compound	case	theory	shortest Sn-Co bond length between adsorbate and surface [Å]	shortest Cl-Co bond length between adsorbate and surface [Å]
SnCl₄ on the bare cobalt (0001) surface	coverage 1.19 per nm², reacted: split into Sn (on Co) and 4 × Cl (on Co), 4 Sn-Cl bonds opened	r2SCAN+rVV10	2.53	2.31